First-principles data

Zr2Ir (I4/mcm), (1 0 0) face by r2SCAN meta-GGA -> surface energy 1.96 J/m2
TiTaWC3 (P3m1), (10-12) surface by r2SCAN meta-GGA -> surface energy 1.50 J/m2
Mg3Cu2 (P4/mbm), (2 0 1) face by r2SCAN meta-GGA -> surface energy 0.94 J/m2
TiGaAlGe (P4/nmm), (1 1 1) face by DFT-LDA -> surface energy 1.20 J/m2
LaCu3S3 (R-3c), (10-11) face by r²SCAN+rVV10 -> surface energy 0.75 J/m2
Zn7Be24SiTe32 (P-43m), (1 1 0) face by r2SCAN meta-GGA -> surface energy 0.31 J/m2
NiRu (Pmmn), (011) surface by r2SCAN meta-GGA -> surface energy 2.76 J/m2
Y3AlN (Pm-3m), (210) surface by r2SCAN meta-GGA -> surface energy 1.53 J/m2
Ti7WRu6 (R-3), (13-41) face by r2SCAN meta-GGA -> surface energy 3.05 J/m2
hexagonal Laves phase Mn2Co3Ge, (21-30) face by r2SCAN meta-GGA -> surface energy 1.98 J/m2
ZrW2O8 (P213), (1 1 0) face by r2SCAN meta-GGA -> surface energy 0.66 J/m2
Na4Ag4GaAl7O16 (P3m1), (11-20) face by r2SCAN meta-GGA -> surface energy 1.24 J/m2
Nb6Tc7Al (R-3), (11-20) face by r2SCAN meta-GGA -> surface energy 2.91 J/m2
Ag5In5Sn2(SO4)12 (P2/m), (0 0 1) face by r2SCAN meta-GGA (remark: may be polar) -> surface energy 0.63 J/m2
NaHf2N3 (P-3m1), (0001) surface by r2SCAN meta-GGA (remark: may be polar) -> surface energy 2.07 J/m2
VTc2Ge (Fm-3m), (1 0 0) face by r²SCAN+rVV10 -> surface energy 3.10 J/m2